DFT results

rhombohedral B2Ca3IrNi6 (R-3m, No. 166); DFT-r2SCAN; permittivity at 633 nm (ε1): -6.1; permittivity at 633 nm (ε2): 17
orthorhombic AuLa4Pt3 (Pmm2, No. 25); DFT-r2SCAN; volume: 25.9 Å³ per atom
tetragonal AgYZr2 (P4mm, No. 99); DFT-r2SCAN; elastic constant (C11): 133 GPa; elastic constant (C12): 36.0 GPa; elastic constant (C13): 66.3 GPa; elastic constant (C33): 112 GPa; elastic constant (C44): 52.0 GPa; elastic constant (C66): 28.1 GPa
orthorhombic Al4Rh2Zr5 (Pbam, No. 55); DFT-r2SCAN; mean interband ε2 from 800 to 2500 nm: 45
monoclinic As4Hf2NiPd3Zr (Pm, No. 6); DFT-r2SCAN; electrons per atom (filled shells, Hf 5d): 3.0; band centre from the Fermi level (filled shells, Hf 5d): -3.23 eV; electrons per atom (filled shells, Zr 4d): 3.1; band centre from the Fermi level (filled shells, Zr 4d): -3.01 eV; electrons per atom (filled shells, Ni 3d): 8.9; band centre from the Fermi level (filled shells, Ni 3d): -2.05 eV
tetragonal Fe5NiSi2 (P-4m2, No. 115); DFT-r2SCAN; permittivity at 633 nm (ε1): -1.1; permittivity at 633 nm (ε2): 22
orthorhombic CrFeMg14O16 (Pmmm, No. 47); r2SCAN+U; elastic constant (C11): 300 GPa; elastic constant (C12): 107 GPa; elastic constant (C13): 115 GPa; elastic constant (C22): 317 GPa; elastic constant (C23): 88.6 GPa; elastic constant (C33): 269 GPa
CsLiPaTe3 (P21/m); DFT-HSE06; calculated band gap: 2.17 eV